Simulation summary

ωB97M-V/SMD//B3LYP-D4 with no outer waters gives aqueous [Co(HPO4)(H2O)5]⁺ (octahedral, singlet, ligand bound by 1 phosphoryl O, protonated at phosphoryl O; ligand, in any protonation state: phosphate) a Wiberg bond order from Co to the ligand's phosphoryl O of 0.49, a minimum cobalt–water Wiberg bond index of 0.29 and a highest Wiberg bond index (WBI) between Co and a coordinated water molecule of 0.39.